Relaxed structures from a DFT study of these cases:
- a 2-atom Rh cluster on bare monoclinic WO3(001)
- a single Rh adatom on bare monoclinic WO3(001)
- a 3-atom Rh cluster on bare monoclinic WO3(001)
- a 4-atom Rh cluster on bare monoclinic WO3(001)
- a 5-atom Rh cluster on bare monoclinic WO3(001)
- a 6-atom Rh cluster on bare monoclinic WO3(001)

They can include metastable forms and reference structures, such as a clean host or a free molecule. Learned potentials proposed many of the starting structures, and made any amorphous part.

A slab (O96Rh4W32, net moment 4.2 μB), relaxed in r2SCAN+rVV10 with the first 64 atoms held:
132
Lattice="10.4162 0 0 -0.0416 10.4161 0 0 0 34.3" pbc="T T F"
O 4.424 1.112 2
O 9.318 1.441 2.007
O 9.612 6.32 2
O 4.089 6.649 2.007
W 4.149 1.048 3.661
W 9.276 1.123 3.662
O 8.126 4.812 3.746
O 2.88 4.854 3.699
W 4.048 6.331 3.662
W 9.336 6.256 3.661
O 2.897 10.02 3.746
O 8.067 10.062 3.699
O 2.665 2.281 3.782
O 5.56 5.126 3.781
O 7.852 7.489 3.782
O 0.332 10.335 3.781
O 7.857 2.3 4.171
O 0.109 2.528 4.24
O 5.28 2.56 4.194
O 0.368 5.108 4.168
O 2.628 7.508 4.171
O 5.297 7.736 4.24
O 0.051 7.768 4.194
O 5.555 10.316 4.168
W 1.564 3.659 4.407
W 6.673 3.763 4.408
W 6.751 8.867 4.407
W 1.444 8.971 4.408
O 9.296 0.739 5.964
O 3.805 1.02 5.976
O 4.067 5.947 5.964
O 8.992 6.228 5.976
O 1.916 3.687 6.095
O 6.723 4.072 6.104
O 7.103 8.895 6.095
O 1.494 9.28 6.104
W 4.214 0.994 7.665
W 9.344 1.102 7.664
O 0.459 2.131 7.727
O 5.624 2.179 7.666
O 8.207 2.538 7.728
O 0.05 4.708 7.725
W 9.402 6.202 7.665
W 4.115 6.31 7.664
O 5.646 7.339 7.727
O 0.395 7.387 7.666
O 2.978 7.746 7.728
O 5.237 9.916 7.725
O 3.039 2.491 8.233
O 5.211 4.751 8.222
O 2.626 5.152 8.223
O 8.226 7.699 8.233
O -0.018 9.959 8.222
O 7.813 10.36 8.223
W 1.601 3.622 8.293
W 6.707 3.694 8.293
O 7.883 5.107 8.284
W 6.788 8.83 8.293
W 1.478 8.902 8.293
O 2.654 10.315 8.284
O 4.554 1.029 9.857
O 9.432 1.367 9.868
O 9.741 6.237 9.857
O 4.203 6.575 9.868
O 6.748 3.273 9.995
O 1.218 3.599 10.002
O 1.515 8.476 9.989
O 6.409 8.803 10.005
W 9.387 6.227 11.55
W 4.194 1.019 11.554
W 9.461 0.971 11.553
O 2.725 2.143 11.627
O 3.046 4.731 11.604
O 5.707 5.067 11.65
W 4.227 6.18 11.553
O 7.907 7.333 11.636
O 8.233 9.94 11.6
O 0.481 10.274 11.645
O 8.309 4.692 11.659
O 3.073 9.903 11.67
O 7.963 2.097 12.12
O 5.316 2.481 12.115
O 0.459 5.099 12.129
O 2.729 7.303 12.101
O 0.072 7.688 12.102
O 5.647 10.302 12.139
O 0.139 2.436 12.164
W 1.576 3.625 12.173
W 6.843 3.566 12.157
O 5.325 7.645 12.167
W 1.607 8.77 12.171
W 6.764 8.829 12.162
O 9.481 0.557 13.732
O 3.797 0.985 13.724
O 4.201 5.789 13.731
O 9.028 6.168 13.79
O 1.908 3.59 13.912
O 6.878 3.903 13.902
O 7.142 8.77 13.897
O 1.603 9.03 13.913
W 4.267 0.935 15.378
W 9.486 0.863 15.417
O 5.718 2.076 15.406
W 4.248 6.071 15.421
W 9.328 6.167 15.473
O 5.328 9.884 15.483
O 8.372 2.378 15.637
O 0.521 2.052 15.703
O 5.695 7.238 15.651
O 0.434 7.271 15.716
O 3.122 7.586 15.734
O 0.114 4.71 15.781
O 3.199 2.439 16.047
W 6.88 3.508 16.016
O 5.342 4.679 16.037
O 2.769 5.072 16.044
W 6.812 8.755 16.034
O 2.76 10.255 16.005
O 7.974 10.263 16.026
W 1.56 3.596 16.097
O 8.298 7.586 16.139
W 1.611 8.668 16.121
O 0.128 9.908 16.08
O 8.011 5.003 16.165
O 6.727 3.054 17.709
O 6.383 8.873 17.734
O 1.523 3.458 17.843
O 1.643 8.513 17.869
Rh 3.442 2.336 18.049
Rh 2.716 0.022 18.167
Rh 5.579 1.641 18.657
Rh 4.866 9.832 18.734

A slab (O96Rh4W32, net moment 1 μB), relaxed in r2SCAN+rVV10 with the first 64 atoms held:
132
Lattice="10.4162 0 0 -0.0416 10.4161 0 0 0 34.3" pbc="T T F"
O 4.424 1.112 2
O 9.318 1.441 2.007
O 9.612 6.32 2
O 4.089 6.649 2.007
W 4.149 1.048 3.661
W 9.276 1.123 3.662
O 8.126 4.812 3.746
O 2.88 4.854 3.699
W 4.048 6.331 3.662
W 9.336 6.256 3.661
O 2.897 10.02 3.746
O 8.067 10.062 3.699
O 2.665 2.281 3.782
O 5.56 5.126 3.781
O 7.852 7.489 3.782
O 0.332 10.335 3.781
O 7.857 2.3 4.171
O 0.109 2.528 4.24
O 5.28 2.56 4.194
O 0.368 5.108 4.168
O 2.628 7.508 4.171
O 5.297 7.736 4.24
O 0.051 7.768 4.194
O 5.555 10.316 4.168
W 1.564 3.659 4.407
W 6.673 3.763 4.408
W 6.751 8.867 4.407
W 1.444 8.971 4.408
O 9.296 0.739 5.964
O 3.805 1.02 5.976
O 4.067 5.947 5.964
O 8.992 6.228 5.976
O 1.916 3.687 6.095
O 6.723 4.072 6.104
O 7.103 8.895 6.095
O 1.494 9.28 6.104
W 4.214 0.994 7.665
W 9.344 1.102 7.664
O 0.459 2.131 7.727
O 5.624 2.179 7.666
O 8.207 2.538 7.728
O 0.05 4.708 7.725
W 9.402 6.202 7.665
W 4.115 6.31 7.664
O 5.646 7.339 7.727
O 0.395 7.387 7.666
O 2.978 7.746 7.728
O 5.237 9.916 7.725
O 3.039 2.491 8.233
O 5.211 4.751 8.222
O 2.626 5.152 8.223
O 8.226 7.699 8.233
O -0.018 9.959 8.222
O 7.813 10.36 8.223
W 1.601 3.622 8.293
W 6.707 3.694 8.293
O 7.883 5.107 8.284
W 6.788 8.83 8.293
W 1.478 8.902 8.293
O 2.654 10.315 8.284
O 4.554 1.029 9.857
O 9.432 1.367 9.868
O 9.741 6.237 9.857
O 4.203 6.575 9.868
O 6.738 3.275 9.985
O 1.201 3.591 9.989
O 1.51 8.49 9.986
O 6.408 8.803 9.998
W 4.186 1.022 11.553
W 9.456 0.98 11.555
O 2.715 2.133 11.608
O 3.044 4.735 11.572
W 4.219 6.179 11.57
W 9.379 6.22 11.555
O 7.909 7.34 11.64
O 8.247 9.935 11.591
O 8.303 4.689 11.657
O 5.708 5.075 11.688
O 3.074 9.909 11.678
O 0.48 10.29 11.662
O 7.945 2.085 12.088
O 5.299 2.492 12.109
O 0.465 5.108 12.118
O 2.724 7.324 12.098
O 0.074 7.698 12.103
O 5.659 10.318 12.112
O 0.12 2.447 12.159
W 1.573 3.626 12.162
W 6.834 3.56 12.184
O 5.333 7.662 12.169
W 1.594 8.778 12.189
W 6.763 8.843 12.161
O 4.146 5.843 13.725
O 9.053 6.156 13.747
O 9.425 0.608 13.774
O 3.854 0.982 13.761
O 1.934 3.557 13.866
O 6.908 3.812 13.921
O 7.146 8.85 13.894
O 1.589 9.088 13.923
W 4.187 0.96 15.444
W 4.303 6.148 15.444
W 9.382 6.141 15.432
W 9.52 0.893 15.463
O 5.756 7.263 15.475
O 3.122 7.671 15.645
O 5.328 9.911 15.64
O 0.538 2.023 15.674
O 5.723 2.03 15.683
O 0.116 4.68 15.662
O 0.464 7.267 15.672
O 8.4 2.375 15.844
O 5.363 4.625 15.926
O 2.731 5.074 15.934
O 8.345 7.606 16.021
W 6.85 8.802 16.009
O 3.17 2.406 16.076
W 6.91 3.468 16.149
W 1.641 3.591 16.136
O 8.014 5.025 16.112
W 1.607 8.746 16.137
O 0.11 9.899 16.123
O 2.783 10.248 16.128
O 7.987 10.286 16.113
O 6.46 8.591 17.71
O 1.415 3.591 17.82
Rh 3.285 6.975 17.762
O 6.71 3.389 17.862
Rh 5.013 5.231 17.938
O 1.638 8.416 17.858
Rh 5.346 7.493 18.95
Rh 3.813 5.867 19.905

A slab (O96Rh4W32, net moment 1 μB), relaxed in r2SCAN+rVV10 with the first 64 atoms held:
132
Lattice="10.4162 0 0 -0.0416 10.4161 0 0 0 34.3" pbc="T T F"
O 4.424 1.112 2
O 9.318 1.441 2.007
O 9.612 6.32 2
O 4.089 6.649 2.007
W 4.149 1.048 3.661
W 9.276 1.123 3.662
O 8.126 4.812 3.746
O 2.88 4.854 3.699
W 4.048 6.331 3.662
W 9.336 6.256 3.661
O 2.897 10.02 3.746
O 8.067 10.062 3.699
O 2.665 2.281 3.782
O 5.56 5.126 3.781
O 7.852 7.489 3.782
O 0.332 10.335 3.781
O 7.857 2.3 4.171
O 0.109 2.528 4.24
O 5.28 2.56 4.194
O 0.368 5.108 4.168
O 2.628 7.508 4.171
O 5.297 7.736 4.24
O 0.051 7.768 4.194
O 5.555 10.316 4.168
W 1.564 3.659 4.407
W 6.673 3.763 4.408
W 6.751 8.867 4.407
W 1.444 8.971 4.408
O 9.296 0.739 5.964
O 3.805 1.02 5.976
O 4.067 5.947 5.964
O 8.992 6.228 5.976
O 1.916 3.687 6.095
O 6.723 4.072 6.104
O 7.103 8.895 6.095
O 1.494 9.28 6.104
W 4.214 0.994 7.665
W 9.344 1.102 7.664
O 0.459 2.131 7.727
O 5.624 2.179 7.666
O 8.207 2.538 7.728
O 0.05 4.708 7.725
W 9.402 6.202 7.665
W 4.115 6.31 7.664
O 5.646 7.339 7.727
O 0.395 7.387 7.666
O 2.978 7.746 7.728
O 5.237 9.916 7.725
O 3.039 2.491 8.233
O 5.211 4.751 8.222
O 2.626 5.152 8.223
O 8.226 7.699 8.233
O -0.018 9.959 8.222
O 7.813 10.36 8.223
W 1.601 3.622 8.293
W 6.707 3.694 8.293
O 7.883 5.107 8.284
W 6.788 8.83 8.293
W 1.478 8.902 8.293
O 2.654 10.315 8.284
O 4.554 1.029 9.857
O 9.432 1.367 9.868
O 9.741 6.237 9.857
O 4.203 6.575 9.868
O 6.736 3.273 9.985
O 1.2 3.592 9.988
O 1.508 8.488 9.986
O 6.411 8.804 9.999
W 4.184 1.019 11.553
W 9.457 0.981 11.555
O 2.716 2.135 11.607
O 3.043 4.737 11.576
W 4.221 6.179 11.572
W 9.379 6.216 11.554
O 7.912 7.34 11.645
O 8.247 9.936 11.594
O 8.303 4.689 11.65
O 5.708 5.074 11.682
O 3.072 9.909 11.669
O 0.478 10.289 11.662
O 7.945 2.084 12.085
O 5.299 2.489 12.112
O 0.466 5.108 12.115
O 2.726 7.326 12.103
O 0.075 7.696 12.108
O 5.658 10.315 12.116
O 0.12 2.447 12.153
W 1.574 3.626 12.16
W 6.832 3.558 12.179
O 5.337 7.661 12.168
W 1.592 8.777 12.188
W 6.766 8.843 12.162
O 3.839 0.978 13.749
O 4.152 5.838 13.73
O 9.425 0.623 13.781
O 9.055 6.142 13.752
O 1.918 3.554 13.868
O 6.913 3.816 13.914
O 7.152 8.845 13.897
O 1.589 9.101 13.919
W 4.152 0.999 15.436
W 4.258 6.218 15.443
W 9.358 6.18 15.441
O 5.341 7.693 15.429
W 9.468 0.957 15.463
O 0.136 2.428 15.643
O 2.682 7.329 15.645
O 5.638 10.322 15.64
O 5.322 2.458 15.696
O 0.459 5.1 15.661
O 0.061 7.671 15.727
O 7.987 2.072 15.836
O 5.767 5.116 15.896
O 3.117 4.698 15.961
O 7.938 7.306 16.013
W 6.816 8.846 16.004
O 2.764 2.071 16.094
W 6.852 3.538 16.144
W 1.623 3.625 16.138
O 8.357 4.724 16.108
W 1.556 8.813 16.14
O 3.09 9.941 16.067
O 0.422 10.316 16.128
O 8.29 9.988 16.155
O 6.356 8.708 17.696
O 1.369 3.693 17.817
Rh 3.13 6.961 17.772
O 6.62 3.486 17.854
Rh 4.964 5.359 17.873
O 1.565 8.495 17.864
Rh 5.21 7.598 18.915
Rh 3.807 6.004 19.945

A slab (O96Rh4W32, net moment 3.4 μB), relaxed in PBEsol with the first 64 atoms held:
132
Lattice="10.4162 0 0 -0.0416 10.4161 0 0 0 34.3" pbc="T T F"
O 4.424 1.112 2
O 9.318 1.441 2.007
O 9.612 6.32 2
O 4.089 6.649 2.007
W 4.149 1.048 3.661
W 9.276 1.123 3.662
O 8.126 4.812 3.746
O 2.88 4.854 3.699
W 4.048 6.331 3.662
W 9.336 6.256 3.661
O 2.897 10.02 3.746
O 8.067 10.062 3.699
O 2.665 2.281 3.782
O 5.56 5.126 3.781
O 7.852 7.489 3.782
O 0.332 10.335 3.781
O 7.857 2.3 4.171
O 0.109 2.528 4.24
O 5.28 2.56 4.194
O 0.368 5.108 4.168
O 2.628 7.508 4.171
O 5.297 7.736 4.24
O 0.051 7.768 4.194
O 5.555 10.316 4.168
W 1.564 3.659 4.407
W 6.673 3.763 4.408
W 6.751 8.867 4.407
W 1.444 8.971 4.408
O 9.296 0.739 5.964
O 3.805 1.02 5.976
O 4.067 5.947 5.964
O 8.992 6.228 5.976
O 1.916 3.687 6.095
O 6.723 4.072 6.104
O 7.103 8.895 6.095
O 1.494 9.28 6.104
W 4.214 0.994 7.665
W 9.344 1.102 7.664
O 0.459 2.131 7.727
O 5.624 2.179 7.666
O 8.207 2.538 7.728
O 0.05 4.708 7.725
W 9.402 6.202 7.665
W 4.115 6.31 7.664
O 5.646 7.339 7.727
O 0.395 7.387 7.666
O 2.978 7.746 7.728
O 5.237 9.916 7.725
O 3.039 2.491 8.233
O 5.211 4.751 8.222
O 2.626 5.152 8.223
O 8.226 7.699 8.233
O -0.018 9.959 8.222
O 7.813 10.36 8.223
W 1.601 3.622 8.293
W 6.707 3.694 8.293
O 7.883 5.107 8.284
W 6.788 8.83 8.293
W 1.478 8.902 8.293
O 2.654 10.315 8.284
O 4.554 1.029 9.857
O 9.432 1.367 9.868
O 9.741 6.237 9.857
O 4.203 6.575 9.868
O 6.744 3.308 10.006
O 1.246 3.593 10.016
O 1.508 8.526 10.012
O 6.44 8.803 10.02
W 4.231 1.014 11.565
W 9.428 1.026 11.572
O 3.05 4.747 11.636
W 4.204 6.222 11.577
W 9.42 6.213 11.566
O 8.248 9.958 11.636
O 2.736 2.145 11.673
O 8.299 4.714 11.701
O 5.701 5.086 11.709
O 7.931 7.353 11.68
O 3.063 9.932 11.701
O 0.46 10.304 11.731
O 7.949 2.118 12.09
O 0.126 2.464 12.138
O 5.312 2.493 12.096
O 0.474 5.105 12.101
O 2.732 7.344 12.088
O 0.09 7.696 12.104
O 5.658 10.31 12.096
W 1.601 3.61 12.163
W 6.815 3.609 12.193
O 5.339 7.665 12.162
W 1.584 8.82 12.177
W 6.796 8.825 12.152
O 4.198 5.847 13.718
O 9.426 0.702 13.836
O 3.906 0.997 13.759
O 9.084 6.171 13.761
O 1.845 3.555 13.924
O 7.129 8.857 13.913
O 1.608 9.065 13.946
O 6.859 3.812 13.955
W 4.246 6.172 15.42
O 5.75 7.281 15.449
W 9.474 0.896 15.545
W 4.201 0.981 15.451
W 9.388 6.182 15.452
O 3.146 7.661 15.618
O 5.353 9.955 15.647
O 0.111 4.716 15.74
O 0.462 7.294 15.662
O 5.671 2.101 15.766
O 0.461 2.08 15.877
O 8.321 2.392 15.89
O 2.751 5.098 15.875
O 3.115 2.412 16.041
O 5.334 4.723 16.033
W 6.817 8.776 15.993
W 1.632 3.602 16.073
O 8.008 5.051 16.116
O 8.34 7.62 16.062
W 1.647 8.757 16.069
O 0.132 9.923 16.122
O 2.811 10.259 16.124
W 6.879 3.537 16.177
O 7.979 10.273 16.167
O 6.337 8.513 17.692
O 1.603 3.765 17.848
O 1.772 8.35 17.792
O 6.738 3.433 17.938
Rh 5.15 4.853 18.285
Rh 5.201 7.131 18.543
Rh 2.905 4.889 18.866
Rh 2.949 7.164 18.914

A slab (O96Rh4W32, net moment 3.3 μB), relaxed in rev-vdW-DF2 with the first 64 atoms held:
132
Lattice="10.4162 0 0 -0.0416 10.4161 0 0 0 34.3" pbc="T T F"
O 4.424 1.112 2
O 9.318 1.441 2.007
O 9.612 6.32 2
O 4.089 6.649 2.007
W 4.149 1.048 3.661
W 9.276 1.123 3.662
O 8.126 4.812 3.746
O 2.88 4.854 3.699
W 4.048 6.331 3.662
W 9.336 6.256 3.661
O 2.897 10.02 3.746
O 8.067 10.062 3.699
O 2.665 2.281 3.782
O 5.56 5.126 3.781
O 7.852 7.489 3.782
O 0.332 10.335 3.781
O 7.857 2.3 4.171
O 0.109 2.528 4.24
O 5.28 2.56 4.194
O 0.368 5.108 4.168
O 2.628 7.508 4.171
O 5.297 7.736 4.24
O 0.051 7.768 4.194
O 5.555 10.316 4.168
W 1.564 3.659 4.407
W 6.673 3.763 4.408
W 6.751 8.867 4.407
W 1.444 8.971 4.408
O 9.296 0.739 5.964
O 3.805 1.02 5.976
O 4.067 5.947 5.964
O 8.992 6.228 5.976
O 1.916 3.687 6.095
O 6.723 4.072 6.104
O 7.103 8.895 6.095
O 1.494 9.28 6.104
W 4.214 0.994 7.665
W 9.344 1.102 7.664
O 0.459 2.131 7.727
O 5.624 2.179 7.666
O 8.207 2.538 7.728
O 0.05 4.708 7.725
W 9.402 6.202 7.665
W 4.115 6.31 7.664
O 5.646 7.339 7.727
O 0.395 7.387 7.666
O 2.978 7.746 7.728
O 5.237 9.916 7.725
O 3.039 2.491 8.233
O 5.211 4.751 8.222
O 2.626 5.152 8.223
O 8.226 7.699 8.233
O -0.018 9.959 8.222
O 7.813 10.36 8.223
W 1.601 3.622 8.293
W 6.707 3.694 8.293
O 7.883 5.107 8.284
W 6.788 8.83 8.293
W 1.478 8.902 8.293
O 2.654 10.315 8.284
O 4.554 1.029 9.857
O 9.432 1.367 9.868
O 9.741 6.237 9.857
O 4.203 6.575 9.868
O 6.743 3.276 10.007
O 1.217 3.593 10.017
O 1.509 8.493 10.012
O 6.411 8.801 10.021
W 4.211 1.01 11.567
W 9.442 0.994 11.572
O 3.079 4.697 11.612
W 4.219 6.189 11.576
W 9.401 6.21 11.569
O 8.275 9.909 11.613
O 2.692 2.097 11.653
O 8.339 4.658 11.693
O 5.743 5.099 11.684
O 7.888 7.305 11.663
O 3.104 9.874 11.691
O 0.502 10.317 11.71
O 7.92 2.06 12.128
O 5.274 2.514 12.125
O 0.502 5.131 12.14
O 2.703 7.282 12.127
O 0.052 7.717 12.13
O 5.684 10.334 12.135
O 0.091 2.476 12.18
W 1.586 3.608 12.183
W 6.827 3.578 12.206
O 5.305 7.673 12.206
W 1.597 8.787 12.193
W 6.781 8.823 12.173
O 4.216 5.749 13.739
O 9.44 0.615 13.843
O 3.845 0.969 13.777
O 9.032 6.146 13.781
O 1.892 3.538 13.937
O 7.166 8.835 13.926
O 6.863 3.839 13.967
O 1.626 9.075 13.958
W 4.274 6.116 15.436
W 4.203 0.955 15.465
W 9.393 6.157 15.467
O 5.795 7.215 15.457
W 9.493 0.847 15.554
O 0.504 7.234 15.632
O 3.194 7.643 15.626
O 5.333 9.893 15.643
O 5.712 2.049 15.709
O 0.1 4.655 15.735
O 0.512 2.012 15.863
O 8.368 2.384 15.866
O 2.743 5.094 15.947
W 6.819 8.743 16.033
O 3.16 2.409 16.096
W 1.638 3.574 16.118
O 5.324 4.673 16.12
O 8.381 7.617 16.105
W 1.673 8.713 16.098
W 6.899 3.501 16.187
O 8.004 5.043 16.177
O 0.12 9.852 16.154
O 2.806 10.245 16.184
O 7.96 10.267 16.2
O 6.331 8.476 17.73
O 1.756 8.287 17.82
O 6.738 3.336 17.939
O 1.561 3.704 17.896
Rh 5.157 4.745 18.517
Rh 5.209 7.054 18.625
Rh 2.88 4.801 19
Rh 2.939 7.095 18.976

A slab (O96Rh4W32, net moment 1.1 μB), relaxed in PBEsol with the first 64 atoms held:
132
Lattice="10.4162 0 0 -0.0416 10.4161 0 0 0 34.3" pbc="T T F"
O 4.424 1.112 2
O 9.318 1.441 2.007
O 9.612 6.32 2
O 4.089 6.649 2.007
W 4.149 1.048 3.661
W 9.276 1.123 3.662
O 8.126 4.812 3.746
O 2.88 4.854 3.699
W 4.048 6.331 3.662
W 9.336 6.256 3.661
O 2.897 10.02 3.746
O 8.067 10.062 3.699
O 2.665 2.281 3.782
O 5.56 5.126 3.781
O 7.852 7.489 3.782
O 0.332 10.335 3.781
O 7.857 2.3 4.171
O 0.109 2.528 4.24
O 5.28 2.56 4.194
O 0.368 5.108 4.168
O 2.628 7.508 4.171
O 5.297 7.736 4.24
O 0.051 7.768 4.194
O 5.555 10.316 4.168
W 1.564 3.659 4.407
W 6.673 3.763 4.408
W 6.751 8.867 4.407
W 1.444 8.971 4.408
O 9.296 0.739 5.964
O 3.805 1.02 5.976
O 4.067 5.947 5.964
O 8.992 6.228 5.976
O 1.916 3.687 6.095
O 6.723 4.072 6.104
O 7.103 8.895 6.095
O 1.494 9.28 6.104
W 4.214 0.994 7.665
W 9.344 1.102 7.664
O 0.459 2.131 7.727
O 5.624 2.179 7.666
O 8.207 2.538 7.728
O 0.05 4.708 7.725
W 9.402 6.202 7.665
W 4.115 6.31 7.664
O 5.646 7.339 7.727
O 0.395 7.387 7.666
O 2.978 7.746 7.728
O 5.237 9.916 7.725
O 3.039 2.491 8.233
O 5.211 4.751 8.222
O 2.626 5.152 8.223
O 8.226 7.699 8.233
O -0.018 9.959 8.222
O 7.813 10.36 8.223
W 1.601 3.622 8.293
W 6.707 3.694 8.293
O 7.883 5.107 8.284
W 6.788 8.83 8.293
W 1.478 8.902 8.293
O 2.654 10.315 8.284
O 4.554 1.029 9.857
O 9.432 1.367 9.868
O 9.741 6.237 9.857
O 4.203 6.575 9.868
O 6.736 3.316 10.003
O 1.235 3.583 10.003
O 1.507 8.53 10.003
O 6.446 8.798 10.015
W 4.238 1.01 11.57
W 9.425 1.033 11.572
O 3.047 4.752 11.615
W 4.187 6.229 11.586
W 9.435 6.208 11.571
O 8.249 9.958 11.643
O 2.744 2.141 11.669
O 8.293 4.72 11.707
O 7.938 7.353 11.703
O 3.062 9.938 11.724
O 0.456 10.306 11.733
O 5.688 5.089 11.757
O 7.948 2.122 12.071
O 5.318 2.49 12.101
O 0.477 5.099 12.088
O 2.724 7.357 12.078
O 0.092 7.698 12.096
O 5.665 10.307 12.091
O 0.131 2.458 12.151
W 1.615 3.602 12.177
W 6.813 3.616 12.207
O 5.341 7.67 12.161
W 1.575 8.834 12.208
W 6.803 8.818 12.165
O 4.119 5.91 13.741
O 9.399 0.71 13.829
O 3.93 0.999 13.789
O 9.144 6.163 13.773
O 1.897 3.57 13.905
O 7.116 8.862 13.929
O 6.893 3.781 13.966
O 1.578 9.071 13.963
W 9.5 0.931 15.531
W 4.208 0.971 15.487
W 4.277 6.18 15.468
W 9.411 6.152 15.472
O 5.752 7.277 15.501
O 3.127 7.712 15.692
O 5.336 9.932 15.695
O 0.526 2.054 15.772
O 5.726 2.053 15.797
O 0.123 4.697 15.756
O 0.477 7.288 15.762
O 5.341 4.65 15.945
O 8.387 2.397 15.979
O 2.727 5.1 15.957
O 8.355 7.619 16.031
W 6.861 8.797 16.01
O 3.172 2.428 16.094
O 8.009 5.051 16.107
O 2.782 10.281 16.148
W 6.896 3.512 16.2
W 1.657 3.596 16.191
W 1.605 8.781 16.185
O 0.115 9.925 16.159
O 7.992 10.293 16.151
O 6.456 8.558 17.724
Rh 3.291 7.033 17.782
O 6.661 3.537 17.927
O 1.475 3.608 17.888
Rh 5.013 5.266 17.938
O 1.676 8.456 17.922
Rh 5.37 7.511 18.955
Rh 3.856 5.915 19.905

A slab (O96Rh4W32, net moment 1.1 μB), relaxed in rev-vdW-DF2 with the first 64 atoms held:
132
Lattice="10.4162 0 0 -0.0416 10.4161 0 0 0 34.3" pbc="T T F"
O 4.424 1.112 2
O 9.318 1.441 2.007
O 9.612 6.32 2
O 4.089 6.649 2.007
W 4.149 1.048 3.661
W 9.276 1.123 3.662
O 8.126 4.812 3.746
O 2.88 4.854 3.699
W 4.048 6.331 3.662
W 9.336 6.256 3.661
O 2.897 10.02 3.746
O 8.067 10.062 3.699
O 2.665 2.281 3.782
O 5.56 5.126 3.781
O 7.852 7.489 3.782
O 0.332 10.335 3.781
O 7.857 2.3 4.171
O 0.109 2.528 4.24
O 5.28 2.56 4.194
O 0.368 5.108 4.168
O 2.628 7.508 4.171
O 5.297 7.736 4.24
O 0.051 7.768 4.194
O 5.555 10.316 4.168
W 1.564 3.659 4.407
W 6.673 3.763 4.408
W 6.751 8.867 4.407
W 1.444 8.971 4.408
O 9.296 0.739 5.964
O 3.805 1.02 5.976
O 4.067 5.947 5.964
O 8.992 6.228 5.976
O 1.916 3.687 6.095
O 6.723 4.072 6.104
O 7.103 8.895 6.095
O 1.494 9.28 6.104
W 4.214 0.994 7.665
W 9.344 1.102 7.664
O 0.459 2.131 7.727
O 5.624 2.179 7.666
O 8.207 2.538 7.728
O 0.05 4.708 7.725
W 9.402 6.202 7.665
W 4.115 6.31 7.664
O 5.646 7.339 7.727
O 0.395 7.387 7.666
O 2.978 7.746 7.728
O 5.237 9.916 7.725
O 3.039 2.491 8.233
O 5.211 4.751 8.222
O 2.626 5.152 8.223
O 8.226 7.699 8.233
O -0.018 9.959 8.222
O 7.813 10.36 8.223
W 1.601 3.622 8.293
W 6.707 3.694 8.293
O 7.883 5.107 8.284
W 6.788 8.83 8.293
W 1.478 8.902 8.293
O 2.654 10.315 8.284
O 4.554 1.029 9.857
O 9.432 1.367 9.868
O 9.741 6.237 9.857
O 4.203 6.575 9.868
O 6.737 3.284 10.003
O 1.206 3.585 10.005
O 1.51 8.496 10.003
O 6.413 8.797 10.017
W 4.217 1.007 11.572
W 9.438 1 11.574
O 2.696 2.092 11.646
O 3.076 4.702 11.591
W 4.201 6.197 11.583
W 9.414 6.205 11.575
O 8.274 9.908 11.614
O 8.332 4.663 11.701
O 5.729 5.102 11.726
O 7.891 7.306 11.677
O 3.104 9.879 11.716
O 0.5 10.317 11.707
O 7.92 2.065 12.117
O 5.278 2.511 12.126
O 0.501 5.124 12.129
O 2.696 7.292 12.121
O 0.051 7.72 12.121
O 5.69 10.331 12.13
O 0.096 2.469 12.194
W 1.599 3.601 12.191
W 6.823 3.586 12.221
O 5.303 7.681 12.201
W 1.588 8.801 12.22
W 6.787 8.816 12.181
O 9.425 0.598 13.819
O 3.865 0.984 13.804
O 4.151 5.814 13.768
O 9.08 6.152 13.789
O 1.947 3.554 13.912
O 7.153 8.833 13.938
O 6.881 3.816 13.978
O 1.598 9.076 13.974
W 4.207 0.948 15.497
W 9.525 0.874 15.52
W 4.304 6.116 15.491
W 9.407 6.129 15.485
O 5.793 7.205 15.53
O 0.577 1.984 15.74
O 0.107 4.637 15.722
O 0.517 7.226 15.737
O 3.175 7.68 15.715
O 5.319 9.877 15.669
O 5.758 2.005 15.755
O 8.439 2.393 15.899
O 2.714 5.095 16.018
W 6.864 8.775 16.041
O 3.206 2.421 16.149
O 5.323 4.596 16.081
O 8.393 7.617 16.084
W 6.93 3.462 16.225
W 1.65 3.563 16.211
O 8 5.043 16.17
W 1.629 8.734 16.209
O 0.106 9.856 16.183
O 2.781 10.26 16.202
O 7.978 10.297 16.174
Rh 3.285 6.99 17.846
O 6.442 8.562 17.755
O 1.411 3.565 17.907
O 6.757 3.369 17.951
O 1.652 8.406 17.952
Rh 5.031 5.245 18.097
Rh 5.353 7.535 19.043
Rh 3.81 5.908 20.022
